Compound	Case	Functional	Remark	Transition level above valence band of amorphous In2O3 (+6/+5) [eV]
V_O–S complex near the a-HfO2/a-In2O3 interface	5.4 Å into the amorphous HfO2 from interface 1	HSE06	one site in one model; one charge is only metastable; the defect moves or rebonds away from this site; a nearby site is lower; a lower state of another sort isn't counted; includes a wider rearrangement of the stack; an unsure charge correction; its depth differs with its charge; this method missed its lab check	4.48